cyclo-CCCH2CHCHCHCHCH adsorbed on Cu(111)
functional: rev-vdW-DF2
nearest-neighbour C_ads–Cu_surf distance: 2.04 Å
maximum C-C bond length within the adsorbate: 1.54 Å